DFT results

The (110) facet of zinc blende ZnTe was studied in the study of adsorption in HSE06+D4 (starting from r2SCAN+rVV10's structures), where its adsorption energy of O by HSE06+D4 equals 2.09 eV, its adsorption energy of S by HSE06+D4 equals 0.61 eV and its adsorption energy of O less that of S by HSE06+D4 equals 1.477 eV.

Within the study of adsorption in HSE06+D4 (starting from r2SCAN+rVV10's structures), the (210) surface of SrGe2 [Pnma] is found to have an adsorption energy of O by HSE06+D4 of -0.22 eV, an adsorption energy of S by HSE06+D4 of -1.07 eV and an adsorption energy of O less that of S by HSE06+D4 of 0.854 eV.

Within the study of adsorption in HSE06+D4 (starting from r2SCAN+rVV10's structures), the (102) surface of Mg2AuInTe4 [I-42m] is found to have an adsorption energy of O by HSE06+D4 of 0.77 eV, an adsorption energy of S by HSE06+D4 of 0.02 eV and an adsorption energy of O less that of S by HSE06+D4 of 0.744 eV.

Within the study of adsorption in HSE06+D4 (starting from r2SCAN's structures), the (210) facet of MgB4 [Pnma] is found to have an adsorption energy of O by HSE06+D4 of -2.02 eV, an adsorption energy of S by HSE06+D4 of -1.94 eV and an adsorption energy of O less that of S by HSE06+D4 of -0.081 eV.

Within the study of adsorption in HSE06+D4 (starting from r2SCAN+rVV10's structures), the (102) surface of MgBeTe2 [I-42d] is found to have an adsorption energy of O by HSE06+D4 of 0.58 eV, an adsorption energy of S by HSE06+D4 of 0.00 eV and an adsorption energy of O less that of S by HSE06+D4 of 0.586 eV.

Within the study of adsorption in HSE06+D4 (starting from r2SCAN's structures), the (210) facet of tetragonal perovskite TiBaO3 is found to have an adsorption energy of O by HSE06+D4 of 2.79 eV.

Within the study of adsorption in HSE06+D4 (starting from r2SCAN+rVV10's structures), the (102) facet of BeZn3Te4 [I-42m] is found to have an adsorption energy of O by HSE06+D4 of 0.82 eV, an adsorption energy of S by HSE06+D4 of 0.27 eV and an adsorption energy of O less that of S by HSE06+D4 of 0.551 eV.

Within the study of adsorption in HSE06+D4 (starting from r2SCAN's structures), the (001) surface of CuGa2AsS2 [I-4m2] is found to have an adsorption energy of O by HSE06+D4 of 2.03 eV, an adsorption energy of S by HSE06+D4 of 1.07 eV and an adsorption energy of O less that of S by HSE06+D4 of 0.956 eV.

Within the study of adsorption in HSE06+D4 (starting from r2SCAN's structures), the (101) facet of GaIrCa [Pnma] is found to have an adsorption energy of O by HSE06+D4 of -0.78 eV, an adsorption energy of C by HSE06+D4 of 2.15 eV and an adsorption energy of C less that of O by HSE06+D4 of 2.93 eV.

Within the study of adsorption in HSE06+D4 (starting from r2SCAN's structures), the (001) surface of CaTm2Se4 [Pnma] is found to have an adsorption energy of O by HSE06+D4 of 0.81 eV, an adsorption energy of S by HSE06+D4 of 0.06 eV and an adsorption energy of O less that of S by HSE06+D4 of 0.745 eV.

Within the study of adsorption in HSE06+D4 (starting from r2SCAN's structures), the (100) facet of IrTa2 [P42/mnm] is found to have an adsorption energy of O by HSE06+D4 of -2.634 eV.

Within the study of adsorption in HSE06+D4 (starting from r2SCAN's structures), the (110) facet of Zr3Ge [P42/n] is found to have an adsorption energy of O by HSE06+D4 of -2.63 eV.